Computed values

crystal & case & method & remark & common logarithm of the zero-point-corrected back-reaction rate in s⁻¹ at 125 °C & common logarithm of the zero-point-corrected back-reaction rate in s⁻¹ at 400 °C \\
\hline
a Si dangling bond (backed by two Si and one O) near the interface of SiO2 on Si(001) & 1.2 Å into the Si from interface 1, total charge 0, reaction: Si• + H2O → Si-OH + H & LC-ωPBE + transition-state theory with a kT/h prefactor & one path at one site in one model; the released atom ends up bonded, not free; an end point may not be fully relaxed; more than one step, with one saddle converged; not checked against measurements & -3.0 & 3.7 \\
ordinary oxygen site in the vicinity of the interface of amorphous Al2O3 on amorphous In3GaZn2O8 & 3.2 Å into the amorphous Al2O3 from interface 2, total charge +1, reaction: O-H → H on another O, sought towards the channel's middle & HSE06 + transition-state theory with a kT/h prefactor & one path at one site in one model; the bonds that change differ from those named; the products have a lower arrangement; not checked against measurements & 1.0 & 6.1 \\
Ga dangling bond with two As and one O back-bond near the Al2O3/cation-terminated In0.5Ga0.5As(001) interface & 0.5 Å into the In0.5Ga0.5As from interface 2, the lower cation-terminated (001) face of In0.5Ga0.5As against Al2O3, total charge 0, reaction: Ga• + H2O → Ga-OH + H & LC-ωPBE + transition-state theory with a kT/h prefactor & one path at one site in one model; the released atom ends up bonded, not free; the products have a lower arrangement; not checked against measurements & 7.2 & 9.8 \\
V_O near the a-HfO2/a-InGaZnO4 interface & 0.7 Å into the amorphous HfO2 from interface 2, total charge 0, reaction: the O vacancy + H2 → 2 H on its cations & HISS + transition-state theory with a kT/h prefactor & one path at one site in one model; not checked against measurements & -5.8 & 2.1 \\